Calculated properties

According to LAK on r2SCAN geometries, an O atom (bonded to 1 In and 3 Zn at 1.98 to 2.10 Å) in amorphous 1:1:2 indium-gallium-zinc oxide (pristine structure from quench run 2) (remark: such values missed their lab check; a learned potential made the glass) has a nuclear quadrupole coupling constant C_Q of ¹⁷O of 3.77 MHz.

According to HSE06 on r2SCAN geometries, an O atom (bonded to 2 Ga and 1 Zn; 3.02 Å from the defect) at interstitial H (charge -1; as H on metal; nearest metals Zn at 1.7 Å, In at 1.9 Å, Zn at 2.6 Å, Ga at 2.8 Å and Ga at 3.0 Å) in amorphous InGaZnO4 (cooled at 270 K/ps) (remark: such values missed their lab check; a learned potential made the glass; usually not the lowest form at this charge) has a nuclear quadrupole coupling constant C_Q of ¹⁷O of 5.28 MHz.

According to HSE06 on r2SCAN geometries, an O atom (bonded to 1 In, 1 Ga and 2 Zn; 2.61 Å from the defect) at an O vacancy holding two H (charge +2; as one H on metal and a hydroxyl; the missing O was bonded to 1 Ga and 3 Zn; nearest metals Ga at 1.8 Å, Zn at 2.1 Å, Zn at 2.3 Å, Zn at 2.8 Å and Zn at 3.3 Å) in amorphous 1:3:6 indium-gallium-zinc oxide (remark: such values missed their lab check; a learned potential made the glass; the structure isn't a minimum in HSE06; the sign means little, as η is near 1) has a nuclear quadrupole coupling constant C_Q of ¹⁷O of -2.93 MHz.

According to LAK on r2SCAN geometries, an O atom (of a hydroxyl; neighbours In at 2.23 Å (which has 6 O), Zn at 2.29 Å (4 O), In at 2.34 Å (6 O); H at 0.981 Å; 0.98 Å from the defect) at interstitial H (charge -1; as a hydroxyl; nearest metals In at 2.6 Å, In at 2.7 Å, In at 2.7 Å, Zn at 2.8 Å and Ga at 2.9 Å) in amorphous 5:1:6 indium-gallium-zinc oxide (remark: such values missed their lab check; a learned potential made the glass; metals trap two of the electrons, and in HSE06 such forms are almost never as stable as charge +1; includes a lasting rearrangement of the glass) has a nuclear quadrupole coupling constant C_Q of ¹⁷O of -5.02 MHz and an EFG tensor asymmetry of 0.31.

According to HSE06 on r2SCAN geometries, an O atom (bonded to 3 In and 1 Zn; 3.80 Å from the defect) at interstitial H (charge -1; as a hydroxyl; nearest metals Ga at 2.3 Å, In at 2.4 Å, In at 2.6 Å, Zn at 2.7 Å and In at 2.9 Å) in amorphous 2:1:2 indium-gallium-zinc oxide (remark: such values missed their lab check; a learned potential made the glass; metals trap two of the electrons, and in HSE06 such forms are almost never as stable as charge +1) has a nuclear quadrupole coupling constant C_Q of ¹⁷O of 2.50 MHz.

According to LAK on r2SCAN geometries, an O atom (bonded to 2 In, 1 Ga and 1 Zn; 2.88 Å from the defect) at interstitial H (charge +1; as a hydroxyl; nearest metals Ga at 2.7 Å, In at 2.8 Å, In at 2.8 Å, In at 2.8 Å and Zn at 2.9 Å) in amorphous 3:1:2 indium-gallium-zinc oxide (remark: such values missed their lab check; a learned potential made the glass; includes a lasting rearrangement of the glass; the sign means little, as η is near 1) has a nuclear quadrupole coupling constant C_Q of ¹⁷O of -3.56 MHz.

At the HSE06 on r2SCAN geometries level, an O atom (bonded to 2 In and 1 Zn; to 3 In and 1 Zn without the defect; 2.52 Å from the defect) at an O vacancy holding two H (charge +2; as one H on metal and a hydroxyl; the missing O was bonded to 1 In, 1 Ga and 2 Zn; nearest metals Ga at 1.8 Å, Zn at 2.1 Å, In at 2.5 Å, Zn at 2.9 Å and Zn at 3.5 Å) in amorphous In-Ga-Zn oxide (In:Ga:Zn = 4:2:3) (remark: such values missed their lab check; a learned potential made the glass) shows a nuclear quadrupole coupling constant C_Q of ¹⁷O of 5.14 MHz.

According to r²SCAN, an O atom (bonded to 3 Ga at 1.83 to 1.99 Å) (the 3rd highest in coupling of 3 such) in Ga2O3 in the amorphous state (pristine structure from quench run 2) (remark: such values missed their lab check; a learned potential made the glass) has a nuclear quadrupole coupling constant C_Q of ¹⁷O of -4.64 MHz and an EFG tensor asymmetry of 0.77.

According to LAK on r2SCAN geometries, an O atom (bonded to 1 In and 3 Zn at 1.98 to 2.12 Å) in amorphous 2:1:1 indium-gallium-zinc oxide (pristine structure from quench run 6) (remark: such values missed their lab check; a learned potential made the glass) has a nuclear quadrupole coupling constant C_Q of ¹⁷O of -1.73 MHz.

According to HSE06 on r2SCAN geometries, an O atom (bonded to 2 In and 1 Ga at 1.89 to 2.20 Å) in amorphous 1:4:1 indium-gallium-zinc oxide (pristine structure from quench run 2) (remark: such values missed their lab check; a learned potential made the glass) has a nuclear quadrupole coupling constant C_Q of ¹⁷O of 5.39 MHz.